At the MACE-MPA-0+D3(BJ) (machine-learned potential) level, cinnabar-type HgO (remark: without LO-TO splitting) shows a highest-frequency Γ mode without LO–TO splitting of 553 cm⁻¹.
At the PBEsol+D3(BJ) level, CaMg3C6 (space group Pm) (remark: doubtful: it includes the strain energy of another functional's geometry) shows a formation energy per atom of 0.14 eV/atom.